DFT results

PBEsol ΔSCF on r2SCAN+rVV10 geometries gives a surface In atom (bonded to 4 O, and to 2 F of the adsorbate; 1.0 Å below the adsorbate-free surface's top heavy atom) beside reacted MoF6 (split into F5MoO (with O from the slab, on In) and F (on In)) on clean (111) facet of bixbyite-structured In2O3 (surface coverage 0.56 nm⁻²) (remark: its lab check passed, but had no case like this; its calibration, in a metal, may not carry over; other products may be lower) a core-level In 3d5/2 binding energy (from the vacuum level of the adsorbate-free surface, calibrated to one measured line) of 449.71 eV.
r2SCAN ΔSCF on r2SCAN+rVV10 geometries predicts that an In atom (bonded to 3 C, and to Co of the surface) of intact adsorbed InMe3 on bare CoSi2(111), ending in a Si-Co-Si trilayer (coverage 0.91 per nm²) (remark: its lab check passed, but had no case like this; its calibration, in a metal, may not carry over; at best metastable, as a reacted form is lower) has a core-level In 3d5/2 binding energy (from the Fermi level, calibrated to one measured line) of 442.37 eV.
PBEsol ΔSCF on r2SCAN+rVV10 geometries predicts that an In atom (bonded to 6 O, and to O of the surface) of intact adsorbed In(acac)3 on hydroxylated α-Al2O3(0001) slab carrying 15.3 bridging OH groups per square nanometer of surface (surface coverage 0.73 nm⁻²) (remark: its lab check passed, but had no case like this; its calibration, in a metal, may not carry over) has a core-level In 3d5/2 binding energy (from the vacuum level of the adsorbate-free surface, calibrated to one measured line) of 449.34 eV.
HSE06 ΔSCF on r2SCAN+rVV10 geometries predicts that a surface In atom (bonded to 3 As, and to O of the adsorbate; 0.5 Å below the adsorbate-free surface's top heavy atom) beside intact adsorbed O2 on bare In0.5Ga0.5As(110) (coverage 0.69 per nm²) (remark: its lab check passed, but had no case like this; the alloy is an ordered stand-in; its calibration, in a metal, may not carry over; a bond of the surface opens) has a core-level In 3d5/2 binding energy (from the vacuum level of the adsorbate-free surface, calibrated to one measured line) of 449.25 eV.